First-principles data

r2SCAN gives V7Si (I4/mmm, tetragonal) (remark: 30% if the elements aren't told apart) a proportion of the equilibrium particle surface occupied by the dominant facet type of 16 %. r2SCAN gives Ni4Ru3 (I4/mmm, tetragonal) a ΔE_f of 0.14 eV/atom. r2SCAN+U+rVV10 predicts that the (10-1) surface plane of O'3-sodium nickel dioxide (C2/m, monoclinic) has a surface formation energy of 0.68 J/m2. r2SCAN+rVV10 gives Sr2Bi2Se5 (P-3m1, trigonal) a density of 6.15 g/cm^3, an energy relative to competing phases of 36 meV atom⁻¹ and a cohesive energy per atom of 3.77 eV/atom.